Calculated properties

Within HSE06, a nanosheet of BiGeSbTe4 (R3m) (1-layer slab) is found to have a calculated smallest direct gap of 1.243 eV. In the lab, bulk BiGeSbTe4 (trigonal, R-3m) shows a band gap of 0.2 eV. Within PBE+D3(BJ), a sheet of rhombohedral Sb2Te3 (R-3m) (2 layers) is found to have an electron affinity of 4.2 eV. Neutral antisite Bi on the Sc sublattice (site 1 of 2) in scandium bismuth iron oxide Sc2BiFeO6 (R3) (40 atoms per supercell) was studied in PBE, where its mean outward shift of the defect site's first shell of neighbours equals 0.173 Å and its largest shift of a host atom equals 0.273 Å. A Sn substitutional on In (next to 4 Au, 2 Hf, 4 In and 2 Zr) in intermetallic HfZr3Au6In6 (I-42m) (x_Sn = 8.33%) was studied in optB88-vdW, where its density of states within about 0.4 eV of the Fermi level equals 0.615 states/eV per atom. Within PET-OMAD-S (machine-learned potential), TiTaRu4Al2 (R-3m) is found to have a shear modulus (Hill average) of 113.9 GPa, a Young's modulus (Hill average) of 291.0 GPa, an elastic constant C11 of 368.6 GPa, an elastic constant C12 of 141.3 GPa, an elastic constant C13 of 144.8 GPa and an elastic constant C33 of 364.8 GPa. a (110)-oriented cubic titanium(IV) carbide surface (t_film = 7.7 Å) was studied in LDA, where its density of states within about 0.2 eV of the Fermi level equals 0.450 states/eV per atom. A neutral O interstitial in LiCr3O8 (Pnnm) (48-atom cell, from the pure elements) was studied in r2SCAN+rVV10 (remark: not the ground state; doubtful: it includes the strain energy of another functional's geometry), where its defect formation energy equals 1.5 eV. Within PBEsol, AsCs4P3Si2 (Cm) is found to have a density of 3.826 g/cm³, a mean distance to the nearest neighbour of 2.772 Å, a lattice constant a of 15.85 Å, a lattice constant b of 6.221 Å, a lattice constant c of 7.441 Å and a β of the conventional cell of 116.6 °. AsCd2I (R3m) was studied in PBE, where its calculated widest gap near the Fermi level equals 0.553 eV and its calculated gap between filled and empty levels equals 0.000 eV. A neutral missing Al atom in barium aluminum germanide BaAlGe (P-6m2) (24 atoms per supercell) was studied in r²SCAN, where its density of states within about 0.4 eV of the Fermi level equals 0.491 states/eV per atom. The (100) surface of titanium vanadium tungsten nitride TiVW2N2 (Imm2) (t_film = 4.2 Å) was studied in PET-OMAD-S (machine-learned potential), where its surface energy equals 1.9 J/m². A Sn substitutional on Al (site 1 of 3) in intermetallic CoAl6 (R-3m) (site fraction 1/24) was studied in LDA, where its substitution energy equals 0.9 eV.